First-principles data

- α-aluminum oxide in No. 167, Co on the Al site, charge -2, spin 1, about C3 symmetry, nucleus: Co with 6 O at 2.04 to 2.18 Å, part of the defect and with the most spin: HSE06 (remark: transition-metal guests' couplings missed their lab check; the orbital term is left out, and may be large) smallest-magnitude principal value of the ⁵⁹Co hyperfine tensor -179 MHz, ⁵⁹Co principal hyperfine coupling constant (second largest in magnitude) -179 MHz, ⁵⁹Co principal hyperfine coupling constant of largest magnitude -192 MHz, cobalt-59 Fermi contact coupling due to core polarisation -234 MHz